First-principles data

Pb2Bi2Te5 (space group P-3m1) | r²SCAN+rVV10 | imaginary part of the interband dielectric function at 3 eV: 16 | imaginary part of the interband dielectric function at 5 eV: 4.5
Ba$_2$GaSn$_6$ (space group Fm$\bar{3}$m, #225) | DFT-r2SCAN | imaginary part of the interband dielectric function at 0.5 eV: 44 | imaginary part of the interband dielectric function at 0.75 eV: 58 | imaginary part of the interband dielectric function at 1 eV: 69 | imaginary part of the interband dielectric function at 1.25 eV: 44 | imaginary part of the interband dielectric function at 1.5 eV: 28 | imaginary part of the interband dielectric function at 2 eV: 29
Ga$_2$Al (space group C2/m, #12) | DFT-r2SCAN | imaginary part of the interband dielectric function at 3 eV: 8.6 | imaginary part of the interband dielectric function at 5 eV: 1.7
Heusler ScNi$_2$Al | DFT-r2SCAN | imaginary part of the interband dielectric function at 0.5 eV: 30 | imaginary part of the interband dielectric function at 0.75 eV: 30 | imaginary part of the interband dielectric function at 1 eV: 49 | imaginary part of the interband dielectric function at 1.25 eV: 18 | imaginary part of the interband dielectric function at 1.5 eV: 9.1 | imaginary part of the interband dielectric function at 2 eV: 9.9
CaRh$_4$Ge$_2$ (space group P4$_2$/mnm, #136) | DFT-r2SCAN | imaginary part of the interband dielectric function at 0.5 eV: 50 | imaginary part of the interband dielectric function at 0.75 eV: 46 | imaginary part of the interband dielectric function at 1 eV: 40 | imaginary part of the interband dielectric function at 1.25 eV: 32 | imaginary part of the interband dielectric function at 1.5 eV: 31 | imaginary part of the interband dielectric function at 2 eV: 27
CrMn$_3$Co$_4$ (space group I4/mmm, #139) | DFT-r2SCAN | imaginary part of the interband dielectric function at 3 eV: 21 | imaginary part of the interband dielectric function at 5 eV: 7.9
Mg$_7$Zr (space group P$\bar{6}$m2, #187) | DFT-r2SCAN | imaginary part of the interband dielectric function at 0.5 eV: 105 | imaginary part of the interband dielectric function at 0.75 eV: 58 | imaginary part of the interband dielectric function at 1 eV: 44 | imaginary part of the interband dielectric function at 1.25 eV: 33 | imaginary part of the interband dielectric function at 1.5 eV: 31 | imaginary part of the interband dielectric function at 2 eV: 18
Hf$_4$AlSi$_4$ (space group C2/m, #12) | DFT-r2SCAN | imaginary part of the interband dielectric function at 0.5 eV: 55 | imaginary part of the interband dielectric function at 0.75 eV: 43 | imaginary part of the interband dielectric function at 1 eV: 34 | imaginary part of the interband dielectric function at 1.25 eV: 32 | imaginary part of the interband dielectric function at 1.5 eV: 27 | imaginary part of the interband dielectric function at 2 eV: 20